{"formula": "α-In₂Se₃-type Ga₂Se₂Te monolayer ordered Se-Ga-Te-Ga-Se upward", "case": "in a form with both metals fourfold, on its own relaxed lattice", "xc": "DFT (LDA)", "remark": "not checked against measurements; rough, as the gap is nearly or fully closed; the gap closes away from the polar form, so it's sensitive to the k-mesh; the polar form is unstable", "relative energy with respect to the polar structure [meV per 5-atom cell]": -52.29}